First-principles data

Formula & System & Method & Remark & Result \\
\hline
aqueous cleavage of the Si-P bond of SiH2(OH)-PH2 (a cluster model of phosphorus-doped silicon) by HF & 3 further explicit waters, etchant at 1 mol/L, associative path & LC-ωPBE-D3(BJ)/SMD//B3LYP-D4 & this method missed its lab check; in ωB97M-V/SMD it lies below a neighboring minimum, so is no barrier from that side & G(TS2) − G(separated reactants) for Si–P bond breaking with H transfer at 25 °C 49.5 kJ/mol \\
aqueous cleavage of the Si-N bond of Si(NHSiH3)2F-NHSiH3 (a cluster model of silicon nitride) by water (helped by NH4⁺) & 3 further explicit waters, etchant at 1 mol/L, associative path & r2SCAN-D4/SMD//B3LYP-D4 & this method missed its lab check; in ωB97M-V/SMD it lies below a neighboring minimum, so is no barrier from that side & free energy of the hydrogen-transfer transition state TS2 with respect to the isolated reactants at 25 °C 56.7 kJ/mol; ΔG(TS3, 2 H transfers) vs. separated reactants at 25 °C 48.8 kJ/mol \\
breaking of the Ge-Si bond in a cluster model of SiGe, Ge(SiH$_3$)(OH)$_2$-SiH$_3$, on reaction with HCl in the aqueous phase & 3 further explicit waters, etchant at 1 mol/L, its parts already together, direct path with no adduct & ωB97M-V/SMD//B3LYP-D4 & this method missed its lab check; in ωB97M-V/SMD it lies below a neighboring minimum, so is no barrier from that side & ΔG(TS2, 2 H transfers) vs. separated reactants at 25 °C 132.4 kJ/mol \\
H$_2$PO$_4$⁻-assisted hydrolysis of the Si–O bond in SiF$_3$-OSi(OH)$_3$ (SiO$_2$ cluster model) in aqueous solution & 3 further explicit waters, etchant at 1 mol/L, associative path & PBE0-D3(BJ)/SMD//B3LYP-D4 & this method missed its lab check; in ωB97M-V/SMD it lies below a neighboring minimum, so is no barrier from that side & free energy of the hydrogen-transfer transition state TS2 with respect to the isolated reactants at 25 °C -16.5 kJ/mol; Gibbs free energy change at 25 °C from the isolated reactants to the third transition state (transfer of hydrogen) 12.6 kJ/mol \\
Si–O bond cleavage in Si(OSiH$_3$)(OH)$_2$-OSiH$_3$ (SiO$_2$ cluster model) by two HF molecules in aqueous solution & 3 further explicit waters, etchant at 1 mol/L, its parts already together, associative path & ωB97M-V/C-PCM//B3LYP-D4 & this method missed its lab check; in ωB97M-V/SMD it lies below a neighboring minimum, so is no barrier from that side & free energy of the hydrogen-transfer transition state TS2 with respect to the isolated reactants at 25 °C 44.2 kJ/mol \\
aqueous cleavage of the Si-Sb bond of SiH2(OH)-SbH2 (a cluster model of antimony-doped silicon) by HF & 3 further explicit waters, etchant at 1 mol/L, associative path & r2SCAN-D4/SMD//B3LYP-D4 & this method missed its lab check; in ωB97M-V/SMD it lies below a neighboring minimum, so is no barrier from that side & Gibbs free energy of TS2 (Si–Sb bond cleavage) relative to the separated reactants at 25 °C 46.2 kJ/mol; Gibbs free energy change at 25 °C from the isolated reactants to the third transition state (transfer of hydrogen) 23.0 kJ/mol \\
the aqueous cleavage of the Si-O bond of Si(CH3)2F-OSiH3 (a cluster model of a low-k organosilicate) by water & 3 further explicit waters, in pure water, associative path & PBE0-D3(BJ)/SMD//B3LYP-D4 & this method missed its lab check; in ωB97M-V/SMD it lies below a neighboring minimum, so is no barrier from that side & G(TS2) − G(separated reactants) for Si–O bond breaking with H transfer at 25 °C 87.5 kJ/mol \\
rupture of the Hf–O linkage of HfF$_3$–OSi(OH)$_3$ (a molecular model of hafnium silicate) on reaction with HF in water & 3 further explicit waters, etchant at 1 mol/L, a path on which the metal first binds the new group & r2SCAN-D4/SMD//B3LYP-D4 & this method missed its lab check; in ωB97M-V/SMD it lies below a neighboring minimum, so is no barrier from that side; includes the metal's uptake of water; the metal may hold too few waters; forms with a further bridge, which can be much lower, were left out & free energy of the hydrogen-transfer transition state TS2 with respect to the isolated reactants at 25 °C -48.1 kJ/mol; Gibbs free energy change at 25 °C from the isolated reactants to the third transition state (transfer of hydrogen) -89.3 kJ/mol \\
aqueous cleavage of the Si-O bond of Si-OH at a corner of the cube Si8O12, whose other corners bear H (a cluster model of SiO2) by HF with H3O⁺ & 3 further explicit waters, etchant at 1 mol/L, its parts already together, associative path & LC-ωPBE-D3(BJ)/SMD//B3LYP-D4 & this method missed its lab check; in ωB97M-V/SMD it lies below a neighboring minimum, so is no barrier from that side & free energy of the hydrogen-transfer transition state TS2 with respect to the isolated reactants at 25 °C 35.4 kJ/mol \\
aqueous reaction Si(NH$_2$)$_3$-NH$_2$ + HF + H$_3$PO$_4$ (Si–N cleavage, silicon nitride cluster model) & 3 further explicit waters, etchant at 1 mol/L, its parts already together, associative path & PBE0-D3(BJ)/SMD//B3LYP-D4 & this method missed its lab check; in ωB97M-V/SMD it lies below a neighboring minimum, so is no barrier from that side & free energy of the hydrogen-transfer transition state TS2 with respect to the isolated reactants at 25 °C -95.7 kJ/mol \\
Ge-Ge bond cleavage in GeHF$_2$-GeH$_3$ (a cluster model of germanium) by HF$_2$⁻ in aqueous solution & 3 further explicit waters, etchant at 1 mol/L, associative path & PBE0-D3(BJ)/SMD//B3LYP-D4 & this method missed its lab check; in ωB97M-V/SMD it lies below a neighboring minimum, so is no barrier from that side & ΔG(TS2) vs. separated reactants (Ge–F formation, 2 H transfers, 25 °C) 61.5 kJ/mol \\
reaction Si(SiH$_3$)$_2$(OH)-SiH$_3$ + HF$_2$⁻ (Si-Si cleavage, aqueous, Si cluster model) & 4 further explicit waters, etchant at 1 mol/L, associative path & PBE0-D3(BJ)/SMD//B3LYP-D4 & this method missed its lab check; no saddle was found, so a constrained structure stands in for it & ΔG‡ of TS2 (Si–Si scission, 25 °C) measured from the separated reactants 76.5 kJ/mol \\
aqueous cleavage of the B-O bond of B(OH)2-OPO(OH)2 (a cluster model of borophosphosilicate glass) by acid hydrolysis with H3O⁺ & 3 further explicit waters, etchant at 1 mol/L, associative path & LC-ωPBE-D3(BJ)/SMD//B3LYP-D4 & this method missed its lab check; in ωB97M-V/SMD it lies below a neighboring minimum, so is no barrier from that side; probably too high, as the hydronium must stay beside the bond & free energy of the hydrogen-transfer transition state TS2 with respect to the isolated reactants at 25 °C 29.9 kJ/mol \\
the aqueous cleavage of the Si-O bond of SiF2-O in the ring SiF2O(SiH2O) (a cluster model of strained SiO2) by acid hydrolysis with H3O⁺ & 3 further explicit waters, etchant at 1 mol/L, associative path & DLPNO-CCSD(T)/CBS//B3LYP-D4 plus ωB97M-V/SMD solvation & this method missed its lab check; in ωB97M-V/SMD it lies below a neighboring minimum, so is no barrier from that side; probably too high, as the hydronium must stay beside the bond & Gibbs free energy of TS2 (Si–O bond cleavage with 2 H transfers) relative to the separated reactants at 25 °C 4.6 kJ/mol \\
the aqueous cleavage of the Ge-Ge bond of GeH2(GeH3)-GeH3 (a cluster model of germanium) by H3PO4 & 3 further explicit waters, etchant at 1 mol/L, direct path with no adduct & ωB97M-V/C-PCM//B3LYP-D4 & this method missed its lab check; in ωB97M-V/SMD it lies below a neighboring minimum, so is no barrier from that side & free energy of the hydrogen-transfer transition state TS2 with respect to the isolated reactants at 25 °C 158.1 kJ/mol \\
the aqueous cleavage of the Si-N bond of Si(NH2)2(OH)-NHSiH3 (a cluster model of silicon nitride) by water & 3 further explicit waters, in pure water, associative path & DLPNO-CCSD(T)/CBS//B3LYP-D4 plus ωB97M-V/SMD solvation & this method missed its lab check; in ωB97M-V/SMD it lies below a neighboring minimum, so is no barrier from that side & ΔG(TS2, 2 H transfers) vs. separated reactants at 25 °C 62.7 kJ/mol; ΔG(TS4) vs. separated reactants (H transfer, 25 °C) 34.8 kJ/mol \\
SiF$_3$-NHSiH$_3$ + H2O reaction in aqueous solution (Si–N cleavage, silicon nitride cluster model) & 3 further explicit waters, in pure water, associative path & LC-ωPBE-D3(BJ)/SMD//B3LYP-D4 & this method missed its lab check; in ωB97M-V/SMD it lies below a neighboring minimum, so is no barrier from that side & free energy of the hydrogen-transfer transition state TS2 with respect to the isolated reactants at 25 °C 2.8 kJ/mol \\
silicon nitride Si-N hydrolysis (aqueous, H$_2$PO$_4$⁻-assisted, cluster model Si(NH$_2$)$_2$F-NHSiH$_3$) & 3 further explicit waters, etchant at 1 mol/L, associative path & ωB97M-V/C-PCM//B3LYP-D4 & this method missed its lab check; in ωB97M-V/SMD it lies below a neighboring minimum, so is no barrier from that side & free energy of the hydrogen-transfer transition state TS2 with respect to the isolated reactants at 25 °C 27.9 kJ/mol; Gibbs free energy change at 25 °C from the isolated reactants to the third transition state (transfer of hydrogen) 13.6 kJ/mol; Gibbs energy of the sixth transition state relative to the separated reactants (H transfer, 25 °C) -9.8 kJ/mol \\
hydrolytic cleavage of the Si-O bond in aqueous Si(OSiH$_3$)(CH$_3$)$_2$-OSiH$_3$ (a cluster representing a low-k OSG dielectric) & 3 further explicit waters, in pure water, associative path & r2SCAN-D4/SMD//B3LYP-D4 & this method missed its lab check; in ωB97M-V/SMD it lies below a neighboring minimum, so is no barrier from that side & free energy of the hydrogen-transfer transition state TS2 with respect to the isolated reactants at 25 °C 105.0 kJ/mol; ΔG‡(TS3) relative to separated reactants (Si–O scission + 2 H transfers, 25 °C) 111.7 kJ/mol \\
aqueous-phase Ge–Ge cleavage reaction of GeH$_2$(GeH$_3$)-GeH$_3$ (a cluster model for Ge) with NH$_3$ & 3 further explicit waters, etchant at 1 mol/L, direct path with no adduct & ωB97M-V/SMD//B3LYP-D4 & this method missed its lab check; no saddle was found, so a constrained structure stands in for it & ΔG of TS2 vs. separated reactants (Ge–O formation, 25 °C) 141.9 kJ/mol \\
the aqueous cleavage of the Ge-O bond of Ge(OH)3-OGe(OH)3 (a cluster model of GeO2) by H2SO4 & 3 further explicit waters, etchant at 1 mol/L, its parts already together, associative path & LC-ωPBE-D3(BJ)/SMD//B3LYP-D4 & this method missed its lab check; in ωB97M-V/SMD it lies below a neighboring minimum, so is no barrier from that side & free energy of the hydrogen-transfer transition state TS2 with respect to the isolated reactants at 25 °C 33.1 kJ/mol; Gibbs free energy change at 25 °C from the isolated reactants to the third transition state (transfer of hydrogen) 32.6 kJ/mol; relative Gibbs energy of TS4 (Ge-O bond breaking, 25 °C, separated reactants set to zero) 33.5 kJ/mol \\
reaction of OH⁻ with GeH(GeH$_3$)$_2$-H (a germanium cluster model) in water that breaks the Ge–H bond & 2 further explicit waters, etchant at 1 mol/L, associative path & PBE0-D3(BJ)/SMD//B3LYP-D4 & this method missed its lab check; no saddle was found, so a constrained structure stands in for it & Gibbs free energy of TS2 (Ge–H bond cleavage) relative to the separated reactants at 25 °C 113.7 kJ/mol \\
aqueous cleavage of the Si-Si bond of Si(OH)-Si at a corner of a ten-atom cage cut from silicon and capped with H, as on a (111) face (a cluster model of silicon) by F⁻ & 3 further explicit waters, etchant at 1 mol/L, associative path & ωB97M-V/SMD//B3LYP-D4 & this method missed its lab check; no saddle was found, so a constrained structure stands in for it & ΔG‡ of TS2 (Si–Si scission, 25 °C) measured from the separated reactants 53.9 kJ/mol \\
Si–O bond cleavage in Si(OSiH$_3$)$_3$-OH (a cluster model of SiO$_2$) by aqueous F⁻ in the presence of NH$_4$⁺ & 3 further explicit waters, etchant at 1 mol/L, its parts already together, associative path & r2SCAN-D4/SMD//B3LYP-D4 & this method missed its lab check; in ωB97M-V/SMD it lies below a neighboring minimum, so is no barrier from that side; a structure keeps a stray imaginary mode & free energy of the hydrogen-transfer transition state TS2 with respect to the isolated reactants at 25 °C 37.8 kJ/mol \\